Computed values

Within DFT (LDA), AlTiY₂C (space group P4/mmm, #123) is found to have a mean atomic volume of 19.1 A^3/atom.

Within HSE06+D3(BJ), PtSnSSe₃ (space group P3m1, #156) is found to have a calculated smallest direct gap of 1.563 eV.

HgCs₂Te₂ (space group I4/mmm, #139) was studied in DFT-r2SCAN, where its formation enthalpy equals -0.92 eV per atom.

Within DFT (LDA), La4GeP (space group P4/mmm) is found to have a mean atomic volume of 28.6 A^3/atom.